DFT results

[HSE06@PBE] orthorhombic Sn₃HfF₁₀ (#47): calculated smallest direct gap = 3.474 eV
[GLLB-SC] tetragonal ordered Rb₀.₅Na₀.₅PbCl₃ (#123): calculated smallest direct gap = 2.897 eV
[DFT (LDA)] In2GaAlO6 (Cm): calculated smallest direct gap = 1.211 eV
[HSE03] ordered BiSbSe₀.₅Te₂.₅, sheet: calculated smallest direct gap = 1.313 eV
[mBJ] orthorhombic ordered Sn₀.₂Si₀.₈C (#44), +1% biaxial strain in the (001) plane: calculated smallest direct gap = 1.747 eV
[DFT-PBEsol] M'-LuTaO₄: calculated smallest direct gap = 4.318 eV
[PW91] cubic PbZrO3 (Pm-3m): calculated smallest direct gap = 2.469 eV
[PBE+D3(BJ)] chalcopyrite CuAlSe₂: calculated smallest direct gap = 1.030 eV; vs experiment: band gap 2.7 eV
[HSE06@PBE] LaTaO4 (P-4m2): calculated smallest direct gap = 4.485 eV
[PBE0] tetragonal ScBa₂BiO₆ (#123) (remark: doubtful: the step to a band edge, which was taken from another method's bands, may not hold here): calculated smallest direct gap = 1.003 eV
[HSE06@PBE] monoclinic Na₄B₂O₅ (#15), +2% biaxial strain in the (100) plane: calculated smallest direct gap = 5.244 eV
[GW (G0W0 from PBE)] tetragonal Sr₂H₂ClBr (#99), +6.75% shear strain between [110] and [001]: calculated smallest direct gap = 5.881 eV